DFT results

Formula	Space group	System	Functional	Result	experiment
cubic LaO(110) surface	Fm-3m	slab thickness = 7.2 Å	PBE+D3	workfunction 2.4 eV	-
rhombohedral Li₂NbO₆Ta	R3	-	DFT (r2SCAN)	E_form -2.9 eV per atom	-
Pb5S3Se2	R-3m	(11-20) surface, 4.2 Å film	DFT (r2SCAN)	E_vac − E_CBM 3.0 eV	-
tetragonal O₂Si(100) surface	I4₁/amd	slab thickness = 3.5 Å	r2SCAN+rVV10	E_vac − E_CBM 2.6 eV	O2Si (amorphous): electron affinity = 0.9 eV (298 K)